[TPSS] L10 PdPt (remark: doubtful: it includes the strain energy of another functional's geometry): mixing enthalpy (reference states: Pt and Pd, both in space group Fm3̄m) = -27.86 meV per atom
[PBE] half-Heusler AsLiZn: isotropic aggregate V_P = 4.864 km/s, polycrystalline shear wave velocity = 2.960 km/s, Debye temperature from elastic constants = 373.1 K
[PBE] Mg3ZnO4 (Amm2): relative permittivity ε_r (electronic contribution, averaged over directions) = 3.222
[LDA] orthorhombic O₅Ta₂ (Pmmn, No. 59), (010) surface plane, 6.5 Å thick film: EA = 4.08 eV [experiment: O5Ta2 (phase not stated): electron affinity = 3.3 eV]
[PBEsol] GaAlInN3 (P3m1), (11-20) surface, 9.1 Å film: average nearest-neighbour interatomic distance = 1.934 Å, z_max − z_min of the slab's atomic positions = 8.439 Å, shortest interatomic distance = 1.865 Å
[PBE0@PBE] thortveitite-type In₂O₇Si₂, (110) surface plane, 15.6 Å thick film: theoretical E_g (direct) = 5.103 eV
[PBE] trigonal K₂O₇Pb₂Si₂ (P3̄, No. 147), (101̄0) surface plane, 5.0 Å thick film: γ_surf = 0.45 J/m²
[PBE] orthorhombic GeSi₅W₃ (Fmm2, No. 42), Ga_{Si} center (next to 3 Ge, 2 Si and 5 W), 1 out of 15: substitution energy = 0.46 eV
[PBEsol] orthorhombic Co₃Pd (Imm2, No. 44), (100) surface plane, 3.9 Å thick film: γ_surf = 2.51 J/m²
[MACE-MPA-0 (machine-learned potential)] tetragonal MnNaSb (P4/nmm, No. 129), (100) surface plane, 8.7 Å thick film (remark: not the ground state): γ_surf = 0.55 J/m²
[r2SCAN] G-phase Al₁₂Mn, Ge_{Al} center, 1 out of 24: substitution energy = 0.47 eV
[PBEsol] trigonal CdSeTeZn (P3m1, No. 156): theoretical bandgap = 0.69 eV
[PET-OMat-S (machine-learned potential)] monoclinic C₂NbTa (C2/m, No. 12), (010) surface plane, 4.7 Å thick film: γ_surf = 2.97 J/m²
[r2SCAN] orthorhombic S (Cmmm, No. 65): theoretical bandgap = 0.00 eV [experiment: S (native sulfur, Fddd): band gap = 2.6 eV (approximate)]
[LDA+SOC] monoclinic MoReS₄ (Pm, No. 6), nanosheet, 1 ML: theoretical bandgap = 0.00 eV
[LDA] rhombohedral Bi₂Se₃, nanosheet, 1 ML: ΔE_f = -0.32 eV atom⁻¹
[r²SCAN+D3(BJ)] SnPtS2Se2 (P2/m), sheet, 3 layers: ionisation energy = 6.03 eV
[PBE] rock-salt InN (Fm3̄m, No. 225), (001) surface plane, 7.0 Å thick film: density of states within about 0.2 eV of the Fermi energy = 0.118 states/eV per atom
[r2SCAN] PdTe2 (P-3m1), neutral Te vacancy, 27-atom cell, Te-rich: ΔE_f = 1.36 eV
[PET-OMat-S (machine-learned potential)] trigonal InPdSn (P3m1, No. 156), neutral Sn_{In} center, relative to the pure elements, supercell of 27 atoms: ΔE_f = 0.01 eV
[B3LYP] Ca2SnHfO6 (P4mm): theoretical bandgap = 5.35 eV
[r2SCAN] hexagonal AlCNbTi (P6̄m2, No. 187), Cd_{Al} center (next to 6 Al and 6 Nb), 1 out of 8: density of states within about 0.4 eV of the Fermi energy = 0.330 states/eV per atom
[PET-OMat-S (machine-learned potential)] orthorhombic CoIrNiSi₆ (Imm2, No. 44): modulus of rigidity (Hill average) = 43.11 GPa, E_VRH = 119.2 GPa, maximum zone-centre vibrational frequency of the computational cell = 390.4 cm^-1, mixing enthalpy with respect to Immm CoNi₂Si₆ and Immm CoIr₂Si₆ = -1.991 meV per atom, ν_VRH = 0.383, isotropic aggregate V_P = 5.973 km/s
[RPBE] Al2SeS, sheet (remark: doubtful): directionally averaged hole effective mass (harmonic mean) = 3.079 m0